crystal, symmetry, theory, volume [Å³/atom]
Ir4HgGa3, "P4/mmm, tetragonal", r²SCAN, 14.8